Simulation summary

At the GFN1-xTB (tight binding) level, ZrTi5N6 [C2/m] (-2% biaxial strain in the (001) plane) shows a strain energy Es of 9.816 meV atom⁻¹ and a direction-averaged in-plane stress σip (positive for tension) of -9.060 GPa.
According to PET-OMat-S (machine-learned potential), hexagonal Mn₆IrPt [P6̄m2] (+1.5% biaxial strain in the (0001) plane, other dimensions held) has a strain energy Es of 6.744 meV atom⁻¹ and a direction-averaged in-plane stress σip (positive for tension) of 5.566 GPa.
According to PET-OMAD-S+D3(BJ) (machine-learned potential), In2AlGaO6 [R3] (+2.4% biaxial strain in the (0001) plane, other dimensions held) has a strain energy Es of 18.69 meV atom⁻¹ and a direction-averaged in-plane stress σip (positive for tension) of 11.04 GPa.
According to CHGNet 0.3.0 (machine-learned potential), rhombohedral Cu₂NiTi₃S₈ [R3̄m] (+1.6% biaxial strain in the (0001) plane, other dimensions held) has a strain energy Es of 4.098 meV atom⁻¹ and a direction-averaged in-plane stress σip (positive for tension) of 2.333 GPa.
According to r2SCAN, zinc-blende CdS [F-43m] (+2% uniaxial strain along [001]) has a strain energy Es of 0.798 meV atom⁻¹ and an axial stress under uniaxial loading (tensile positive) of 0.565 GPa.
According to PBEsol, monoclinic Hg₃ZnSe₂TeS [Pm] (+2% biaxial strain in the (001) plane) has a strain energy Es of 5.266 meV atom⁻¹ and a direction-averaged in-plane stress σip (positive for tension) of 1.548 GPa.
At the r2SCAN+rVV10 level, trigonal AlGaN₂ [P3m1] (-1% biaxial strain in the (11-20) plane) shows a strain energy Es of 2.865 meV atom⁻¹ and a direction-averaged in-plane stress σip (positive for tension) of -4.246 GPa.
At the MACE-MPA-0 (machine-learned potential) level, In2O3 [R-3] (+1.8% shear strain between [0001] and [11-20]) shows a strain energy Es of 0.636 meV atom⁻¹ and a τ of 0.806 GPa.